Task: estimate the HSE06 on r2SCAN geometries result for SiC (silicon carbide) (F-43m) ([110] compression with full transverse and shear relaxation) (remark: not checked against measurements; in r2SCAN an instability sets in before the peak).
Answer: ideal compressive strength (estimated at the r2SCAN peak strain) 147.0 GPa